DFT results

Q: What does r²SCAN give for the ZrO2–crystalline WZr interface, with 7 interfacial O atoms per nm² (remark: a learned potential made the glass; this method failed its lab check)?
A: The effective work function is 3.821 eV.

Q: What does r²SCAN give for Sn3Y on amorphous HfO2 (remark: a learned potential made the glass; this method failed a lab check: effective work function on HfO₂)?
A: The effective work function is 3.590 eV.

Q: What does r²SCAN give for the Al2O3–crystalline Ir interface, with 2 interfacial O atoms per nm² (remark: a learned potential made the glass; this method failed its lab check)?
A: The effective work function is 5.614 eV.

Task: estimate the r²SCAN result for the HfO2–crystalline NbTaC2 interface, with 7 interfacial O atoms per nm² (remark: a learned potential made the glass; this method failed its lab check).
Answer: effective work function 4.110 eV